First-principles data

Li(110) (Im-3m) deposited on La10Si8O3(10-10) (P6/mmm); r2SCAN+rVV10; interfacial work of separation 1.32 J m⁻²; minimum interfacial distance 2.63 Å; ΔΦ (Li relative to La10Si8O3) 0.279 eV